{"formula": "CuZnO2", "sg": "P3m1", "case": "+2% uniaxial strain along [1-100]", "xc": "r2SCAN", "atomic volume [Å³ per atom]": 11.6}
{"formula": "ordered CdHf0.5Zr0.5N2", "sg": "#74", "case": "Imma ordered phase, 46% dissimilar pairs", "xc": "HISS+SOC", "calculated energy gap [eV]": 2.81}
{"formula": "PSnF7", "sg": "#2", "xc": "evGW0@PBEsol", "calculated energy gap [eV]": 8.20}
{"formula": "AgGaS2", "sg": "#160", "xc": "HSE06", "crystal density [g/cm^3]": 5.243, "average nearest-neighbor distance ⟨dNN⟩ [Å]": 2.442, "lattice parameter a [Å]": 3.579, "c-axis lattice parameter [Å]": 20.70, "average nearest-neighbor distance at the 6-coordinate Ga site [Å]": 2.463, "measured": "AgGaS2 (chalcopyrite, I-42d): density 4.72 g/cm³ (X-ray)"}
{"formula": "SrCuO6I", "sg": "#163", "case": "biaxially strained by -1% in the (0001) plane", "xc": "PBEsol+DMFT", "maximum PM-phase persistent d-shell moment [Bohr magnetons]": 1.578, "maximum equal-time d-shell moment [Bohr magnetons]": 1.669}
{"formula": "Sr2ZrPbO6", "sg": "#51", "xc": "TPSS", "remark": "doubtful: it includes the strain energy of another functional's geometry", "formation enthalpy [eV per atom]": -2.57}
{"formula": "ordered Zr0.5Ti0.5N", "sg": "#12", "case": "under uniaxial strain of -4.5% in the [100] direction, other dimensions fixed", "xc": "PET-OMat-S (machine-learned potential)", "elastic strain energy [meV atom⁻¹]": 29.56, "σ (uniaxial, tension positive) [GPa]": -19.80}
{"formula": "HfNbTaTiC4", "sg": "P-1", "case": "-1.6% biaxial strain in the (100) plane", "xc": "HSE12", "near-Fermi-level density of states (DOS, window half-width ≈ 0.4 eV) [states/eV per atom]": 0.211}
{"formula": "Sb2STe2", "sg": "#10", "case": "+2% [010] uniaxial strain", "xc": "r2SCAN+D3(BJ)", "atomic volume [Å³ per atom]": 30.2}
{"formula": "LaAuO2", "sg": "#13", "xc": "PBEsol", "B0 [GPa]": 111}
{"formula": "BaBiCuTe3", "sg": "#63", "xc": "WC", "formation enthalpy [eV per atom]": -0.67}
{"formula": "C6H12AgN2O8", "sg": "P-1", "case": "at 2 GPa", "xc": "LDA", "remark": "doubtful: the average over energy may be far from the value at the Fermi level itself, and can even change the other way", "near-Fermi-level density of states (DOS, window half-width ≈ 0.4 eV) [states/eV per atom]": 0.097}
{"formula": "Ba2AgB2S6", "sg": "#12", "xc": "MACE-MPA-0 (machine-learned potential)", "B0 [GPa]": 34}
{"formula": "C2H3P", "sg": "#36", "case": "external pressure of 3 GPa", "xc": "vdW-DF3-opt2", "calculated energy gap [eV]": 2.41}
{"formula": "Sr2FeWO6", "sg": "Fm-3m", "case": "spins alternating (001) planes", "xc": "HSE06", "calculated energy gap [eV]": 0.00}
{"formula": "C5H7N11O6", "sg": "#2", "xc": "r2SCAN+D3(BJ)", "remark": "without LO-TO splitting", "highest-frequency Γ mode without LO–TO splitting [cm^-1]": 3550}
{"formula": "Mo3S2Se4", "sg": "Cm", "xc": "HSE06+D3(BJ)", "calculated energy gap [eV]": 1.37}
{"formula": "PtPdAuGa", "sg": "P4mm", "xc": "PBEsol+DMFT", "maximum PM-phase persistent d-shell moment [Bohr magnetons]": 0.018, "maximum equal-time d-shell moment [Bohr magnetons]": 0.692, "quasiparticle mass renormalisation": 1.008}
{"formula": "Co3GeSi", "sg": "#63", "case": "biaxially strained by -1.6% in the (001) plane", "xc": "PBEsol", "near-Fermi-level density of states (DOS, window half-width ≈ 0.2 eV) [states/eV per atom]": 0.541, "spin polarization around the Fermi energy [%]": -3.21, "maximum local spin moment [Bohr magnetons]": 0.600, "mean in-plane normal stress in the tension-positive convention [GPa]": -5.483}
{"formula": "Cu4Zn2SiGeSe4Te4", "sg": "Amm2", "xc": "MACE-MPA-0 (machine-learned potential)", "lowest q = 0 optical phonon frequency ν_opt (minus sign if imaginary) [cm^-1]": 40.71}
{"formula": "BeHgCuTe3", "sg": "#44", "xc": "PET-OMat-S (machine-learned potential)", "polycrystalline shear modulus in the Voigt-Reuss-Hill approximation [GPa]": 16.21, "Hill Young's modulus EH [GPa]": 43.52, "νH": 0.343, "longitudinal sound velocity vl (polycrystalline) [km/s]": 3.208, "polycrystalline transverse sound velocity [km/s]": 1.570, "Debye temperature from elastic constants [K]": 173.7}
{"formula": "Li2CdSiS2Se2", "sg": "#9", "xc": "PBEsol", "hole effective mass mh* harmonically averaged over directions [m_0]": 0.826, "median optical transition energy E_med [eV]": 5.873, "ΔE relative to the Fmm2 configuration [meV atom⁻¹]": -1.785}
{"formula": "Ti5Rh4Pt", "sg": "#123", "xc": "PET-OMat-S (machine-learned potential)", "polycrystalline shear modulus in the Voigt-Reuss-Hill approximation [GPa]": 52.44, "Hill Young's modulus EH [GPa]": 143.7, "elastic stiffness coefficient c11 [GPa]": 258.3, "elastic stiffness coefficient c12 [GPa]": 125.4, "elastic stiffness coefficient c13 [GPa]": 161.2, "elastic stiffness coefficient c33 [GPa]": 250.4}
{"formula": "C7H4Br2S", "sg": "#11", "xc": "r2SCAN+D3(BJ)", "remark": "doubtful", "hole effective mass mh* harmonically averaged over directions [m_0]": 3.741}
{"formula": "K2Mg2SbBi", "sg": "#51", "xc": "r2SCAN", "ΔE relative to the P4mm configuration [meV atom⁻¹]": -0.231}
{"formula": "AgCd", "sg": "Pm-3m", "xc": "r2SCAN", "near-Fermi-level density of states (DOS, window half-width ≈ 0.2 eV) [states/eV per atom]": 0.249, "avg. Fermi velocity vF [10⁵ m/s]": 15.64}
{"formula": "Nb2NiBi", "sg": "#11", "case": "biaxially strained by +0.5% in the (010) plane", "xc": "r2SCAN", "atomic volume [Å³ per atom]": 18.4}
{"formula": "C16H48Ge4Ga2P2", "sg": "P-1", "xc": "BLYP+D3(BJ)", "average electron effective mass [m_0]": 0.51}
{"formula": "Zr4N3", "sg": "#160", "case": "biaxially strained by +0.8% in the (0001) plane", "xc": "LDA", "remark": "doubtful: the average over energy may be far from the value at the Fermi level itself, and can even change the other way", "near-Fermi-level density of states (DOS, window half-width ≈ 0.2 eV) [states/eV per atom]": 0.659}
{"formula": "CsHI2", "sg": "#140", "xc": "PBEsol", "lowest q = 0 optical phonon frequency ν_opt (minus sign if imaginary) [cm^-1]": 18.74, "average high-frequency dielectric constant": 3.403, "polarization-averaged long-wavelength refractive index": 1.845, "birefringence n∥ − n⊥ relative to the optic axis": -0.250}
{"formula": "Ba3Ag2Sb4", "sg": "#12", "case": "sheared by +1.5% between the [001] and [010] axes", "xc": "r2SCAN", "average nearest-neighbor distance ⟨dNN⟩ [Å]": 3.033, "d_min(Ba–first shell) [Å]": 3.570, "longest Ba–neighbour distance in the first coordination sphere [Å]": 3.853}
{"formula": "ordered SrCd1.5Zn0.5Ga2", "sg": "#115", "xc": "PBEsol", "remark": "doubtful", "near-Fermi-level density of states (DOS, window half-width ≈ 0.2 eV) [states/eV per atom]": 0.344}